Computed values

Sr2Si5N8 [Pmn2_1, No. 31] | HSE06 | calculated band gap: 4.49 eV [observed: optical gap = 4.4 eV (approximate, reflection spectrum)]
K2Cu2TiS4 [P4_2/mcm, No. 132] | r²SCAN | formation energy per atom: -1.24 eV atom⁻¹
OsInGa2 [Pmn2_1, No. 31] | r2SCAN+rVV10 | volume: 19.3 A^3/atom
AuGaO2 [R-3m, No. 166] | HSE06 | net magnetic moment μ: 0.00 μ_B/atom
MnAuBi3 [P21/m] | r²SCAN | density: 10.69 g/cm³ | energy above the convex hull of competing phases: 228 meV atom⁻¹ | cohesive energy of the solid: 2.61 eV atom⁻¹ | D(EF): 0.49 per eV per atom
AsO2 [Pna2_1, No. 33] | r2SCAN+rVV10 | bulk modulus: 144 GPa
Fe3Rh4Al [Im-3m, No. 229] | r²SCAN | net magnetic moment μ: 1.67 μ_B/atom
SrThSb [P4/nmm], (001) surface | r2SCAN+rVV10 | surface formation energy: 0.51 J m⁻²
Li3MgBeAl7Sb4Te8 [P1] | r2SCAN+rVV10 | calculated band gap: 1.54 eV
LiGaGeO4 [R3], (10-10) surface | r²SCAN | surface formation energy: 1.29 J m⁻²
NbGa2Al [I4/mmm, No. 139] | r²SCAN | density: 6.93 g/cm³ | energy above the convex hull of competing phases: 51 meV atom⁻¹ | cohesive energy of the solid: 4.30 eV atom⁻¹ | D(EF): 0.14 per eV per atom
(0001) C17H23 surface [P-3, No. 147] | r2SCAN+rVV10 (remark: perhaps lowered by a distortion) | surface formation energy: 0.08 J m⁻²
CaAu4ZnIn [I-4m2, No. 119] | r²SCAN | shear modulus: 22 GPa | Young modulus: 62 GPa
(10-1) Ba2PdPb surface [P2_1/m, No. 11] | PBEsol | surface formation energy: 0.48 J m⁻²
(10-13) hexagonal close-packed Ti surface | r²SCAN | surface formation energy: 2.20 J m⁻² [observed: Ti (P63/mmc): mean surface energy = 1.7 J/m²]
(0001) Y3Bi13O24 surface [R3, No. 146] | r²SCAN | surface formation energy: 0.58 J m⁻²